Calculated properties

When the isolated neutral Os–Ir diatomic system (lowest potential curve found, separated-atom asymptote set to zero) is calculated with scalar-relativistic PBE0 (remark: not checked against measurements; lacks spin-orbit coupling, which matters here), the two-body interaction energy at 1.8 Å separation is 0.218 eV and the two-body interaction energy at 2 Å separation is -2.911 eV.